First-principles data

Within r2SCAN+rVV10, non-polar orthorhombic (Pbcn) Hf0.5Zr0.5O2 with Y on 6.25% of the cation sites and Ta on 6.25% of the cation sites (stress-free, one quasi-random Hf14Zr14Y2Ta2O64 cell) is found to have an effective coordination of Ta atoms of 5.7, a mean bond length around Ta of 1.986 Å, an effective coordination of O atoms of 2.8 and a mean bond length around O of 2.084 Å.

Within r2SCAN+rVV10, tantalum- and nitrogen-doped Hf0.5Zr0.5O2 in the nonpolar Pbcn o-phase (3.12% of cation sites and 1.56% of anion sites, respectively) (stress-free, one quasi-random Zr16Hf15TaO63N cell) is found to have an effective coordination of Ta atoms of 5.4, a mean bond length around Ta of 1.996 Å, an effective coordination of Hf atoms of 5.8, a mean bond length around Hf of 2.082 Å, an effective coordination of Zr atoms of 5.8 and a mean bond length around Zr of 2.096 Å.

Within r2SCAN+rVV10, antipolar orthorhombic (Pbca) Hf0.5Zr0.5O2 with Ga on 6.25% of the cation sites and Ta on 6.25% of the cation sites (stress-free, one quasi-random Hf14Zr14Ga2Ta2O64 cell) is found to have an effective coordination of Ta atoms of 6.7, a mean bond length around Ta of 2.046 Å, an effective coordination of O atoms of 3.4 and a mean bond length around O of 2.124 Å.

In,Ta co-doped antipolar orthorhombic Pbca Hf0.5Zr0.5O2 with 6.25% In and 6.25% Ta on the cation sites (stress-free, one quasi-random Hf14Zr14In2Ta2O64 cell) was studied in r2SCAN+rVV10, where its effective coordination of Ta atoms equals 6.8, its mean bond length around Ta equals 2.051 Å, its effective coordination of O atoms equals 3.4 and its mean bond length around O equals 2.134 Å.

Ta-substituted orthorhombic Pca2_1 HfO2 (Ta on 12.5% of cation sites) compensated by vacancies on 3.12% of cation sites (stress-free, one quasi-random Hf27Ta4O64 cell) was studied in r2SCAN+rVV10, where its effective coordination of Ta atoms equals 6.4, its mean bond length around Ta equals 2.035 Å, its effective coordination of Hf atoms equals 6.7, its mean bond length around Hf equals 2.127 Å, its effective coordination of O atoms equals 3.3 and its mean bond length around O equals 2.112 Å.

Within r2SCAN+rVV10, perovskite SrTiO3 with 1 Al and 1 Ta both substituting for Ti per 4 formula units (lowest arrangement found, stress-free, space group P4/m) (remark: not checked against measurements) is found to have a Ta-site ECoN of 6, a largest deviation of Ta from its ideal lattice site of 0.00 Å, a mean bond distance around Al of 1.925 Å, a minimum bond length around Al of 1.919 Å, an Al-site ECoN of 6 and a largest deviation of Al from its ideal lattice site of 0.00 Å.

Hf0.5Zr0.5O2, tetragonal, S.G. P42/nmc, cation sites 6.25% Gd and 6.25% Ta (stress-free, one quasi-random Hf14Zr14Gd2Ta2O64 cell) was studied in r2SCAN+rVV10, where its effective coordination of Ta atoms equals 4.8, its mean bond length around Ta equals 1.954 Å, its effective coordination of O atoms equals 3.2 and its mean bond length around O equals 2.138 Å.